Within PBEsol on HSE06 geometries, a Ti substitutional on Hf adjacent to a C substitutional on O (TiHf–CO) in HZO (space group Pc) (polar orthorhombic phase, Hf and Zr in alternate (001) planes, charge -1, spin 1/2, on the O site with 2 Hf and 1 Zr at a mean 2.11 Å, about C1 symmetry, nucleus: Ti with 1 C at 1.90 Å and 6 O at 2.06 to 2.42 Å, part of the defect, 1.9 Å from the atom with the most spin) (remark: transition-metal guests' couplings missed their lab check; this charge is never the stable one; the orbital term is left out, and may be large) is found to have an A_dip(⁴⁷Ti) (A∥ = A_iso + 2A_dip) of 2.56 MHz. Within HSE06, a Ti substitutional on Al adjacent to a Mg substitutional on Al (TiAl–MgAl) in w-aluminum nitride (charge -1, spin 1/2, about Cs symmetry, nucleus: Ti with 4 N at 1.90 to 2.09 Å, part of the defect and with the most spin) (remark: transition-metal guests' couplings missed their lab check; the orbital term is left out, and may be large) is found to have an A_dip(⁴⁷Ti) (A∥ = A_iso + 2A_dip) of 16.0 MHz. Interstitial Ti (Ti_i) in diamond cubic silicon (space group Fd-3m) (charge 0, spin 1, about C3v symmetry, nucleus: Ti with 10 Si at 2.43 to 2.78 Å, part of the defect and with the most spin) was studied in HSE06 (remark: transition-metal guests' couplings missed their lab check; the ground state is unsure; the orbital term is left out, and may be large), where its A_dip(⁴⁷Ti) (A∥ = A_iso + 2A_dip) equals 1.65 MHz. Within r2SCAN on HSE06 geometries, a Ti substitutional on Si adjacent to antisite Si on the C sublattice (TiSi–SiC) in 4H-silicon carbide (4H polytype, charge -1, spin 1/2, on the quasi-cubic site of C and the quasi-cubic site of Si, about Cs symmetry, nucleus: Ti with 4 C at 1.98 to 2.36 Å and 3 Si at 2.35 to 2.64 Å, part of the defect and with the most spin) (remark: transition-metal guests' couplings missed their lab check; a mean over unlike nuclei or directions; the orbital term is left out, and may be large; in a test radical the isotropic part was over 25% off the all-electron value) is found to have an A_dip(⁴⁷Ti) (A∥ = A_iso + 2A_dip) of 7.77 MHz. Ge on Ga's site next to Ti on Ga's site in beta-Ga2O3 (space group C2/m) (charge +1, spin 1/2, on the Ga site with 4 O at a mean 1.84 Å and the Ga site with 6 O at a mean 2.00 Å, about C1 symmetry, nucleus: Ti with 6 O at 1.96 to 2.13 Å, part of the defect and with the most spin) was studied in PBEsol on HSE06 geometries (remark: transition-metal guests' couplings missed their lab check; the orbital term is left out, and may be large), where its A_dip(⁴⁷Ti) (A∥ = A_iso + 2A_dip) equals 13.2 MHz.